Simulation summary

| crystal | case | method | shortest nonbonded I···Si distance between adsorbate I and surface Si [Å] | maximum adsorption-induced I–Si bond length change [Å] | maximum adsorption-induced Si–H bond length change [Å] |
|---|---|---|---|---|---|
| SiH$_{2}$I$_{2}$ on α-cristobalite SiO$_{2}$ (101) with 4.9 F per square nanometre | coverage 0.61 per nm², intact | r2SCAN+rVV10 | 3.98 | 0.011 | -0.001 |